DFT results

Formula & Case & Theory & Remark & Free energy of activation ΔG_act (25 °C, max. rise from reactants or any prior minimum) [kJ/mol] & Common logarithm of the transition-state theory (TST) rate per bond per second in 1 molar etchant at 25 °C \\
\hline
the aqueous oxidation of the Ge-Si bond of GeH2(SiH3)-SiH3 (a cluster model of SiGe) by H2O2 & 3 further explicit waters, etchant at 1 mol/L, multistep oxidation & r2SCAN-D4/SMD//B3LYP-D4 & this method missed its lab check; ωB97M-V's barriers for Ge and SiGe are far above those from measured etch rates & 87.9 & -2.6 \\